At the rev-vdW-DF2 level, the band of the O-H stretch of OH bonded to Si (one mode per cell) at the reacting site after the step O-MoOCl3* + H2S → O-MoOCl2(SH)* + HCl (earlier: MoOCl4 binds at O-H and loses Cl as HCl) on α-cristobalite SiO2(101) surface with 4.9 single silanol groups per nm² (1.6 nm² supercell) (remark: such values missed their lab check in r2SCAN+rVV10; the product may have lower forms) shows a ν̃_harm of 3681 1/cm. According to r²SCAN+rVV10, a rearranged configuration of a-Al2O3 with surface OH after HF adsorption at 3.6 molecules/nm² (surface unit cell of 1.11 nm²) (remark: a rebuilt layer, which a real surface needn't reach; from a provisional projection; one patch of a glass that a learned potential made) has a ⟨ICOHP⟩ of intact O–Al back bonds, before modification, surface O sites taking up 1 added H of -5.53 eV and a final-state average ICOHP of the unbroken back bonds to Al of surface O atoms having 1 added H neighbors of -5.73 eV. At the RPBE//rev-vdW-DF2 level, CoCl2(ads) on (Co,Si)-terminated CoSi(100) with N(CH3)2(ads) already present at 3.4 nm⁻² (1.17 nm² surface supercell) (remark: the same calculation in rev-vdW-DF2 missed its lab check on clean surfaces) shows an adsorption energy (negative values indicate binding) of -1.51 eV and a shift in adsorption energy vs. the clean surface (positive if weaker) of 1.10 eV. At the RPBE at r²SCAN's lattice level, a vacant Si site complexed with a C-on-Si antisite defect in 3C-SiC (space group F-43m) (3C polytype, charge -1, Cs symmetry, local vibrational mode: the 2nd highest of 3, in a phonon gap) (remark: its lab check passed, but had no case like this) shows a ν_harm of 700 1/cm. According to r²SCAN+rVV10, a loss peak (mostly the O-H stretch of hydrogen-bonded OH bonded to Ga and In; the higher in wavenumber of 2 such) in the infrared difference spectrum (after less before, reacting groups only, field normal to the surface, 20 cm-1 line width) of the step O-H* + O-SiH2(NEt2)* → (O)2SiH2* + HNEt2 (earlier: SiH2(NEt2)2 binds at O-H and loses NEt2 as HNEt2) on amorphous InGaZnO4 with 6.9 OH per nm² (1.2 nm² cell) (remark: not checked against measurements; one small patch, and a learned potential made the glass; the product may have lower forms) has a loss of infrared intensity per cell, expressed as that of a single line of equal height of 11 km/mol. At the rev-vdW-DF2 level, an ordered monolayer of the thiol C18H38S (R-SH → RS* + ½ H2, R = octadecyl) on pristine (110) facet of Ta (grafting density 5.21 molecules/nm², 2 per simulation cell) (remark: this kind of calculation missed its lab check; such changes were mostly too negative) shows a coating-induced work function change of -2.59 eV. At the RPBE//rev-vdW-DF2 level, COOH on the Al/Cu-terminated (101) facet of the θ phase of CuAl2 (remark: the same calculation in rev-vdW-DF2 missed its lab check) shows a formation energy taking H2O(g), CH4(g) and H2(g) as reference states of 2.02 eV. According to HSE, a substitutional Co impurity at the Hf site in HfSiO4 (space group I41/amd) (charge -2, spin 3/2, about Cs symmetry, nucleus: O with 1 Si at 1.61 Å, 1 Hf at 2.16 Å and 1 Co at 2.19 Å, 2.19 Å from the atom with the most spin) has an isotropic ¹⁷O hyperfine constant A_iso of -11.3 MHz, a ¹⁷O anisotropic hfi parameter (A∥ − a)/2 of -1.66 MHz, a ∫(ρ↑ − ρ↓) dV over the atom's Voronoi cell of 0.020 electrons, a site-projected net spin of s character (PAW sphere) of 0.004 electrons and a p contribution to the site's PAW-sphere spin magnetisation of 0.014 electrons. According to r²SCAN, heavily doped ZnSe (F-43m) with 1.56% substitution of Zn by Al ([Al] = 3.4×10²⁰ cm⁻³) (non-SOC calculation, ordered array of neutral impurities, host at its undoped r2SCAN lattice constants) (remark: the same calculation in HSE06 missed its lab check) has a calculated shift in bandgap energy from the undoped to the doped crystal (host-like band edges) of -0.012 eV. According to rev-vdW-DF2//r²SCAN+rVV10, the reaction N-ZrCl(NH2)2* + NH3 → N-Zr(NH2)3* + HCl (co-reactant's ligand exchange; following N-H* + ZrCl4 → N-ZrCl3* + HCl and then N-ZrCl3* + NH3 → N-ZrCl2(NH2)* + HCl and then N-ZrCl2(NH2)* + NH3 → N-ZrCl(NH2)2* + HCl; the grafted Zr is bonded to one N and three NH2 of the surface) on NH2/NH-terminated β-Si3N4(0001) (6.0 and 6.0 nm⁻², respectively) (1.50 nm² surface cell) (remark: r2SCAN+rVV10 missed its lab check on barriers) has an activation energy from the adsorbed state of 0.77 eV, an energy of the activated complex with the isolated reactants taken as zero of 0.31 eV, a reverse barrier from an intermediate of 0.75 eV and an effective activation barrier E_eff (maximum height of any state above any preceding state, desorption included) of 2.09 eV. According to DD-r²SCAN, a substitutional Hf impurity at the Ga site complexed with a substitutional Fe impurity at the Ga site in monoclinic Ga2O3 (ground-state structure at each charge state q) (remark: the supercell may bias an open shell's anisotropy; not checked against measurements) has a dE_f/dε_∥ ((001) biaxial strain, tension positive, charge state +1, EF = E_VBM) of -163 meV/% and a dE_f/dε (uniaxial stress ∥ [100], tensile ε > 0, q = +1, EF = E_VBM) of -34 meV/%. At the LC-ωPBE-D3(BJ)/SMD//B3LYP-D4 level, the Si-O hydrolysis step in acidic wet etching of SiO2 (modeled by the Si(OSiH3)2F-OSiH3 cluster) with aqueous H3O⁺ (associative attack at 1 molar etchant, with 3 more water molecules included explicitly) (remark: this method missed its lab check; in ωB97M-V/SMD it lies below a neighboring minimum, so is no barrier from that side; probably too high, as the hydronium must stay beside the bond) shows a TS3 free energy vs. free reactants (Si-O bond rupture, 25 °C) of 80.6 kJ/mol. At the RPBE on r²SCAN geometries level, a substitutional Ga impurity at the N site in TaTiN2 (space group I41/amd) (atomically ordered alloy) (remark: not checked against measurements) shows a solution energy of Ga relative to bulk Ga and N2 of 6.16 eV. According to HSE, interstitial Cl in amorphous In-Zn oxide (In:Zn = 2:1) (at a site where it rests at charge -1 as a chloride ion, with Cl bonded to Zn at 2.23 Å, In at 2.79 Å, Fermi level at the conduction band minimum, against ½Cl2) (remark: a learned potential made the glass; not checked against measurements; one site in one model) has a formation energy at charge -1 of -0.40 eV. According to G₀W₀@r²SCAN + r²SCAN relaxation energies, a substitutional Rh impurity at the Ba site in rhombohedral TiBaO3 (space group R3m) (remark: less sure for a partly filled d or f shell; the host's gap is unsure; not converged with the cell's size; not checked against measurements) has a (2+/1+) charge transition level above the VBM of 0.89 eV. According to r²SCAN on r²SCAN+rVV10 geometries, a Cl atom (bonded to N of the surface) of reacted Cl2 (split into Cl (on Al) and Cl (on N)) on clean (10-10) surface of AlN (surface coverage 1.08 nm⁻²) (remark: other products may be lower) has a ground-state Bader charge of Cl of -0.15 e. At the r²SCAN+rVV10//rev-vdW-DF2 level, HCHO adsorbed on Ir(111) precovered with 7.8 CO per nm² (1.03 nm² cell) (remark: the same calculation in rev-vdW-DF2 missed its lab check on clean surfaces; the layer rearranges into a higher form than its reference, and a lower one may exist; an adsorbed state may be short-lived) shows a shift in adsorption energy vs. the clean surface (positive if weaker) of 0.37 eV. According to r²SCAN+rVV10//rev-vdW-DF2, SiHCl3 adsorbed on Si-terminated NbSi2(10-12) precovered with 3.9 N(CH3)2 per nm² (1.53 nm² cell) (remark: the same calculation in rev-vdW-DF2 missed its lab check on clean surfaces) has an adsorption energy (negative values indicate binding) of -0.42 eV. At the r²SCAN+rVV10 level, a C atom (bonded to 2 H, C and Ga, and to Ta of the surface) of intact adsorbed GaEt3 on bare cubic TaN(100), distorted (coverage 0.65 per nm²) (remark: the thin slab distorts; the surface is metastable, as it has a lower form) shows a C–H bond length of 1.10 angstrom, a C-C bond distance of 1.53 angstrom, a C–Ga bond length of 2.08 angstrom, a d(C–Ta_surf) of 2.70 angstrom and a height relative to the topmost heavy atom of the surface before adsorption of 2.0 angstrom. At the r²SCAN level, an O vacancy with added F near the interface of SiO2 on Si0.75Ge0.25(001) strained to Si (z = 5.6 Å into amorphous SiO2, with z = 0 at interface 1) (remark: one site in one model; not checked against measurements) shows a defect passivation energy with a reservoir of F2 molecules and a mid-gap Fermi level in Si0.75Ge0.25 (negative for an exothermic reaction) of -3.86 eV and a passivation reaction energy (negative if exothermic) from HF, releasing 1/2 H2, Fermi level at mid-gap of Si0.75Ge0.25 of -1.04 eV. At the RPBE//rev-vdW-DF2 level, SiH3OC(CH3)(CHC(CH3)(O))(a) → SiH2OC(CH3)(CHC(CH3)(O))(a) + H(a) on rhodium(100) (remark: it probably has a faster way to split; no saddle, as the path falls straight to the products; a reactant or product has no intact minimum; further bonds break past the saddle) shows a maximum energy along the proposed reaction path, relative to the gas-phase reactant of 0.18 eV. According to r²SCAN with half a core hole, an O atom (neighbours Ga at 1.81 Å (which has 4 O), Zn at 2.00 Å (5 O), In at 2.15 Å (6 O), In at 2.51 Å (6 O)) in amorphous phase of In-Ga-Zn-O with 2:2:1 cation stoichiometry (quenched sample no. 8, free of defects, convolved with a 1 eV broadening function, energies calibrated on the observed peak of ZnO) (remark: not checked against measurements; a learned potential made the glass) has an O K-edge absorption cross section at the 1st of 3 peaks of 0.90 Mb, a cross section at the 2nd of 3 maxima in the O K-edge NEXAFS of 1.28 Mb and a maximum cross-section of the 3rd of 3 peaks in the O K-edge absorption spectrum of 0.80 Mb. At the r²SCAN level, a vacant Sc site complexed with a substitutional Zr impurity at the Sc site in cubic Sc2O3 (in the lowest-energy configuration along its migration path) (remark: a rival form or path lies close; not checked against measurements) shows a lowest diagonal component of the elastic dipole tensor in its principal axes, for charge state -2 and a Fermi level at the valence band edge (positive if it swells the crystal) of 6.8 eV, an intermediate principal value of the elastic dipole tensor (positive = expansive) for charge state -2, Fermi level at the VBM of 7.9 eV and a largest principal value of the elastic dipole tensor in charge state -2 with the Fermi level at the VBM (positive for lattice expansion) of 15.3 eV. At the HSE06 ΔSCF on r²SCAN geometries level, the nearest metal to an H on metal at an O vacancy holding one H (charge -1; with two electrons trapped on metals) in gallium zinc oxide (amorphous, 1 Ga per 5 Zn) (remark: not checked against measurements; a learned potential made the glass; without the cell's charged background, about 0.2 eV higher per unit of positive charge; some sites may ionize in a larger cell; most sites are probably less stable than at charge +1) shows an average Ga 2p binding energy shift for 4 sites occupied by Ga, with respect to the Ga average in the defect-free film of -0.07 eV, a Ga 2p CLS (min. of 4 Ga sites, site BE minus average Ga BE in the defect-free film) of -0.37 eV and a highest gallium 2p binding-energy shift among the 4 sites occupied by gallium, with that element's mean in the defect-free film taken as zero of 0.49 eV.